When RbAgFeF6 (I-4m2) (couplings: orders-hse06, transition: Néel, kelvin: 300) is calculated with HSE06 fit to orders, Monte Carlo (remark: classical, and 598 K with the quantum factor), the T_N (HSE06, fit to magnetic configurations) is 293 K.
We ran HSE06 fit to orders, Monte Carlo on AlMo5O9 (P-3, #147) (transition: Néel) and found that its T_N (HSE06, fit to magnetic configurations) is 1363 K.
We ran HSE06 fit to orders, Monte Carlo on Ni2V2O7 (C2/c, #15) (transition: Néel) and found that its T_N (HSE06, fit to magnetic configurations) is 18 K.
We ran HSE06 fit to orders, Monte Carlo on Co2TaO5 (P-1, #2) (transition: Néel) and found that its T_N (HSE06, fit to magnetic configurations) is 32 K.
When Al2Mo4O9 (P-3c1, #165) (transition: Néel) is calculated with HSE06 fit to orders, Monte Carlo, the T_N (HSE06, fit to magnetic configurations) is 1250 K.
We ran HSE06 fit to orders, Monte Carlo on Fe8O9(OH)6 (C2) (couplings: orders-hse06, transition: Néel, kelvin: 300) (remark: classical, and 746 K with the quantum factor) and found that its T_N (HSE06, fit to magnetic configurations) is 533 K.
When Ba2Sr2MnFeTa2O12 (P-4m2, #115) (transition: Néel) is calculated with HSE06 fit to orders, Monte Carlo, the T_N (HSE06, fit to magnetic configurations) is 165 K.
When FeOsO4 (P-421m, #113) is calculated with HSE06 fit to orders, Monte Carlo (remark: classical, and 879 K with the quantum factor), the T_N (HSE06, fit to magnetic configurations) is 563 K.